Simulation summary

Crystal, System, Method, Remark, "Transition level below conduction band (+2/0, between each charge's most stable site) [eV]"
an O vacancy in amorphous InGaZnO4, 168-atom sample no. 7, HISS, a learned potential made the glass; not checked against measurements, 0.00